Calculated properties

At the SevenNet-0+D3(BJ) (machine-learned potential) level, InGa7S8 (P3m1, #156) shows an average volume per atom of 22 Å³ per atom.